When the reaction Cl* + GeH4 → H* + GeH3Cl on Si(100)-(2×1) with Cl-Si-Si-Cl surface dimers (one Cl per dimer atom) (1.18 nm² supercell) is calculated with r²SCAN+rVV10 (remark: this method missed its lab check on barriers), the activation barrier relative to the adsorbed state is 1.66 eV and the energy of the transition state with respect to the separated reactants is 1.52 eV.
We ran r²SCAN+rVV10 on the reaction SiMe2(NMe2)2 → SiMe2(NMe2)* + NMe2* (SiMe2(NMe2)2 = bis(dimethylamino)dimethylsilane) on amorphous HfO2 with 6.7×10¹⁴ OH/cm² (1.19 nm² supercell) (remark: this method missed its lab check on barriers; one patch of a glass that a learned potential made) and found that its activation barrier relative to the adsorbed state is 1.36 eV and its energy of the transition state with respect to the separated reactants is 0.13 eV.
When the reaction AsH3 → AsH2* + H* (with the H going to the surface's O, opening one of the surface's Si-O bonds) on dehydrated amorphous SiO2 with 1.4 free OH groups per nm² and strained, exposed Si atoms (1.45 nm² supercell) is calculated with rev-vdW-DF2//r²SCAN+rVV10 (remark: r2SCAN+rVV10 missed its lab check on barriers; one patch of a glass that a learned potential made; the slab has a lower form), the activation barrier relative to the adsorbed state is 0.99 eV and the energy of the transition state with respect to the separated reactants is 0.64 eV.
When the reaction PH3(g) → PH2* + H* (dissociative adsorption; PH2 goes to the Si atom and H to the Ge atom) at the two atoms of one dimer (bare Si and bare Ge) on Si(001)-(2×1) with all other surface sites capped by H (2.36 nm² surface cell) is calculated with ωB97M-V//r²SCAN+rVV10 with a CCSD(T) cluster correction (remark: r2SCAN+rVV10 missed its lab check on barriers), the Ea from the adsorbed state is 0.86 eV, the ETS − E(separated reactants) is -0.26 eV and the reverse activation energy is 1.91 eV.
We ran optB88-vdW//r²SCAN+rVV10 on the reaction Ru(PhEt)(Et-chd·H)* + H2 → Ru(Et-chd·H)(H2)* + PhEt (with further changes of bonds) on amorphous Al2O3 (7.2 OH/nm²) after the reaction O-H* + Ru(PhEt)(Et-chd) → O-Ru(PhEt)(Et-chd·H)* (1.11 nm² supercell) (remark: not checked against measurements; a higher saddle may lie on the way; a lower path may exist; one patch of a glass that a learned potential made; the slab has a lower form) and found that its activation barrier relative to the adsorbed state is 0.30 eV and its energy of the transition state with respect to the separated reactants is 0.14 eV.
When the etch step (*C)3Si(OH) + HF(g) + HF(g) → (*C)3SiF + HF(g) + H2O(g) (HF replacing OH, with a second HF as the proton's relay) on 4H-SiC(0001), with one OH on each top Si atom (0.98 nm² surface cell) is calculated with ωB97M-V//r²SCAN+rVV10 with a CCSD(T) cluster correction (remark: r2SCAN+rVV10 missed its lab check on barriers; on the hexagonally stacked one of this polytype's two terraces), the Ea from the adsorbed state is 2.15 eV, the ETS − E_separated reactants is 1.22 eV and the activation energy of the reverse reaction, measured from the adsorbed products is 2.25 eV.
We ran r²SCAN+rVV10 on the reaction Si2H6(g) → SiH3* + SiH3* (dissociative adsorption; the two halves go to the two atoms of one dimer) at whichever two nearby dimer atoms give the lowest path (bare Ge and bare Ge) on 2×1 reconstruction of the clean Ge(001) surface (2.56 nm² surface cell) (remark: this method missed its lab check on barriers; a lower path may exist) and found that its Ea from the adsorbed state is 0.91 eV, its ETS − E(separated reactants) is 0.37 eV, its reverse activation energy is 2.34 eV and its ΔE‡_overall, largest rise from any state to a subsequent one is 0.91 eV.
We ran rev-vdW-DF2//r²SCAN+rVV10 on the reaction AlMe2* → AlMe* + Me* (further dissociation; following AlMe3 → AlMe2* + Me*; the grafted Al is bonded to four W of the surface) on pristine W(110) surface (1.13 nm² surface cell) (remark: not checked against measurements) and found that its activation energy relative to the initial point of the path is 0.01 eV and its reverse activation energy is 0.32 eV.
When the etch step SF4(g) → F (on 1 Si) + SF3 (on 2 N), with the surface's N-Si and N-Si parted (SF4 breaking its S-F bond) on adsorbate-free β-Si3N4(10-10) (1.32 nm² surface cell) is calculated with r²SCAN+rVV10 (remark: not checked against measurements; no saddle was found), the barrier height above the first point on the reaction path is 0.00 eV.